Task: estimate the r2SCAN result for a near-interface Ge dangling bond with three Ge back-bonds at GeO2/Ge(001) (1.5 Å into the Ge from interface 2, total charge 0, reaction: Ge• + NH3 → Ge-NH2 + H) (remark: one path at one site in one model; the bonds that change differ from those named; the released atom ends up bonded, not free; an end point may not be fully relaxed; may include a change elsewhere in the stack; not checked against measurements).
Answer: reverse barrier 1.06 eV

Q: What does HSE06 give for an unsaturated bond on a Si atom bonded to three O atoms, close to the interface of SiO2 on Si(110) (4.3 Å into the amorphous SiO2 from interface 2, total charge 0, reaction: Si-H + HF → Si-F + H2) (remark: one path at one site in one model; not checked against measurements)?
A: The reverse barrier is 2.60 eV.

Q: What does RPBE give for a Si dangling bond (backed by two Si and one Ge, a centre of the Pb family) near the interface of Si0.5Ge0.5(001)/SiO2 interface with Si0.5Ge0.5 pseudomorphically strained to Si (0.9 Å into the Si0.5Ge0.5 from interface 1, total charge 0, reaction: Si-H + H′2 → Si-H′ + HH′) (remark: one path at one site in one model; the products have a lower arrangement; the same calculation in HSE06 missed its lab check)?
A: The reverse barrier is 2.26 eV and the reaction energy (final less initial state) is 0.13 eV.

Task: estimate the HISS result for the dangling orbital on indium coordinated by two As and one O in the vicinity of the interface that HfO2 forms with the In-terminated (001) surface of InAs (0.3 Å into the InAs from interface 1, the upper cation-terminated (001) face of InAs against HfO2, total charge +1, reaction: In-H → bare In + H in a nearby bond) (remark: one path at one site in one model; the bonds that change differ from those named; an end point may not be fully relaxed; not checked against measurements).
Answer: reverse barrier 0.33 eV

Task: estimate the r2SCAN result for near-interface trivalent silicon (two Si back bonds, one O back bond), HfO2 on Si(001) (0.4 Å into the Si from interface 1, the upper (001) face of Si against HfO2, total charge +1, reaction: Si-H → bare Si + H in a nearby bond) (remark: one path at one site in one model; the same calculation in HSE06 missed its lab check).
Answer: reverse barrier 0.85 eV

Q: What does rev-vdW-DF2//r²SCAN+rVV10 give for the reaction GaCl3(g) → GaCl2* + Cl* (dissociative adsorption; GaCl2 goes to the Sb atom and Cl to the Al atom) at two bonded surface atoms (bare Al and bare Sb) on clean AlSb(110) (1.61 nm² cell) (remark: r2SCAN+rVV10 missed its lab check on barriers; other bonds change too; the saddle may be that of another motion)?
A: The reverse barrier is 0.20 eV.

Task: estimate the RPBE//r²SCAN+rVV10 result for the etch step (*Si)2(*SiF)SiF + Cl2(g) → (*Si)2SiClF + *SiClF (Cl2 breaking the Si-Si dimer bond) on F-terminated Si(100)-(2×1) (one F per dimer atom) (cell area 1.18 nm²) (remark: r2SCAN+rVV10 missed its lab check on barriers; a lower path may exist; for an etchant aimed at that atom, though a free one may go elsewhere; the molecule's second half may instead land elsewhere or escape).
Answer: reverse barrier 3.22 eV

Task: estimate the ωB97M-V//r²SCAN+rVV10 result for the reaction O-GaMe2* + O3 → O-GaMe(OOOMe)* (oxidant's insertion; following O-H* + GaMe3 → O-GaMe2* + CH4; the grafted Ga is bonded to one O and one OH of the surface) on α-cristobalite SiO2(101) with 4.9 single Si-OH groups per nm² (1.63 nm² supercell) (remark: not checked against measurements; a higher saddle may lie on the way; a lower path may exist; one determinant describes ozone poorly; the saddle covers only a later part of the step; the saddle covers only part of the step; the saddle may be that of another motion).
Answer: reverse barrier 2.74 eV

Task: estimate the HSE06 result for oxygen vacancy near the interface of silicon (001) with Al2O3 (0.5 Å into the amorphous Al2O3 from interface 2, the lower (001) face of Si against Al2O3, total charge +1, reaction: H in the O vacancy → the vacancy + H on a nearby anion) (remark: one path at one site in one model; the products have a lower arrangement; not checked against measurements).
Answer: reverse barrier 1.75 eV and reaction energy (final less initial state) -0.25 eV

Task: estimate the RPBE//r²SCAN+rVV10 result for the etch step (*N)2(*NH)Si(NH2) + HF(g) → (*N)2(*NH)SiF + NH3(g) (HF replacing NH2, with a neighbouring group of the surface as the proton's relay) on amorphous Si3N4 with NH2 and NH surface densities of 4.3 and 4.3 nm⁻² (Si site with initial Si-N bond lengths of 1.71, 1.71, 1.81 and 1.85 Å, cleavage of the 1.71 Å bond, 1.16 nm² surface cell) (remark: r2SCAN+rVV10 missed its lab check on barriers; its edge-sharing tetrahedra may be unusually reactive; one patch of a glass that a learned potential made; one site of one small amorphous model; other bonds change too; the surface is metastable, as it has a lower form).
Answer: reverse barrier (from the adsorbed products) 1.73 eV

Task: estimate the r2SCAN result for a Ga dangling bond back-bonded to three As atoms near the Al2O3/In0.5Ga0.5As(110) interface (1.2 Å into the In0.5Ga0.5As from interface 1, the upper (110) face of In0.5Ga0.5As against Al2O3, total charge +1, reaction: Ga-H → bare Ga + H in a nearby bond) (remark: one path at one site in one model; the bonds that change differ from those named; not checked against measurements).
Answer: reverse barrier 0.21 eV

Task: estimate the LC-ωPBE result for a near-interface Si dangling bond backed by three O, SiO2 on Si0.75Ge0.25(001) strained to Si (3.6 Å into the amorphous SiO2 from interface 2, total charge 0, reaction: Si• + H2O → Si-OH + H) (remark: one path at one site in one model; the bonds that change differ from those named; the released atom ends up bonded, not free; not checked against measurements).
Answer: reverse barrier 2.23 eV